{"compound": "VCu4SCl6", "space_group": "F-43m", "method": "PET-OMat, Reuss's bound at 300 K, on a structure that the potential relaxed and DFT didn't", "KR (300 K, MLIP) [GPa]": 43.1}
{"compound": "RhPSe", "space_group": "P213", "method": "a learned potential, Reuss's bound at 300 K, on a structure that the potential relaxed and DFT didn't", "KR (300 K, MLIP) [GPa]": 166.1}
{"compound": "BaK2Te2", "space_group": "P-3m1", "method": "a learned potential, Reuss's bound at 300 K, on a structure that the potential relaxed and DFT didn't", "KR (300 K, MLIP) [GPa]": 20}
{"compound": "Mn2CuKO6", "space_group": "Cmcm", "method": "PET-OMat, Reuss's bound at 300 K (on a structure that the potential relaxed and DFT didn't)", "KR (300 K, MLIP) [GPa]": 42}